crystal & symmetry & functional & result \\
\hline
TiSiS4 & P-4m2 & PBE+D3(BJ) & density 2.628 g/cm³; mean distance to the nearest neighbour 2.216 Å; lattice constant a 3.433 Å; lattice constant c 10.94 Å; mean distance from the Ti site to its 4 nearest neighbours 2.259 Å \\
monoclinic Cr3MnSe4 & P2/m & PBEsol & density of states within about 0.2 eV of the Fermi level 0.743 states/eV per atom; spin polarisation near the Fermi level -16.55 %; largest spin moment on one atom 3.456 μB \\